Simulation summary

gas-phase ligand exchange Ti(N(CH3)2)4 + Al(CH3)2Cl → Ti(N(CH3)2)3Cl + Al(N(CH3)2)(CH3)2 by r²SCAN-D4//ωB97X-D3(BJ) (remark: not checked against measurements; the saddle lies below the separated products; a lower saddle may exist) → activation enthalpy ΔH‡ at 298 K for the singlet pathway from isolated reactants -78.2 kJ mol⁻¹
cubic Y2O3 in Ia-3, Al on Y's site next to N on O's site, charge +2, spin 1/2, on the Y site with 6 O at a mean 2.28 Å, about C1 symmetry, nucleus: Al with 3 O at 1.78 to 1.81 Å and 1 N at 1.92 Å, part of the defect, 1.92 Å from the atom with the most spin by HSE06 hybrid DFT (remark: the sign means little, as η is near 1) → ²⁷Al quadrupolar coupling constant -6.12 MHz, η 0.99